First-principles data

Q: What does r2SCAN+rVV10 give for Se6 Si2 Sn1 Zr1 (space group Pc, No. 7)?
A: The shear modulus G is 19 GPa and the Young's modulus E is 49 GPa.

Task: estimate the r2SCAN meta-GGA result for NiAlSi (space group F-43m).
Answer: shear modulus G 71 GPa and Young's modulus E 185 GPa

Task: estimate the r2SCAN meta-GGA result for Bi1 F16 La2 Rb4 Sb1 (space group P1, No. 1).
Answer: shear modulus G 21 GPa and Young's modulus E 54 GPa

Task: estimate the r2SCAN meta-GGA result for Co1 Ge4 Ni1 (space group P4/mmm, No. 123).
Answer: shear modulus G 47 GPa and Young's modulus E 127 GPa

Task: estimate the r2SCAN+rVV10 result for Sb1 Se1 (space group P2_1/m, No. 11).
Answer: shear modulus G 13 GPa and Young's modulus E 33 GPa

Task: estimate the r2SCAN+rVV10 result for Sc2SiSe (space group I41/amd).
Answer: shear modulus G 55 GPa and Young's modulus E 135 GPa

Q: What does r2SCAN+U give for Cu7 La8 O19 (space group C2/c, No. 15)?
A: The shear modulus G is 65 GPa and the Young's modulus E is 169 GPa.

Q: What does r2SCAN meta-GGA give for Si(BO3)F (space group R3)?
A: The shear modulus G is 15 GPa and the Young's modulus E is 36 GPa.

Q: What does r2SCAN meta-GGA give for H6 Ir1 Na1 Sc1 (space group F-43m, No. 216)?
A: The shear modulus G is 34 GPa and the Young's modulus E is 87 GPa.

Q: What does r2SCAN meta-GGA give for Mg2NbO2F3 (space group P2/m)?
A: The shear modulus G is 83 GPa and the Young's modulus E is 204 GPa.

Task: estimate the r2SCAN+U result for TiW3O8 (space group P63mc).
Answer: shear modulus G 93 GPa and Young's modulus E 236 GPa

Task: estimate the r2SCAN meta-GGA result for Fe3CoSi4 (space group R3).
Answer: shear modulus G 121 GPa and Young's modulus E 308 GPa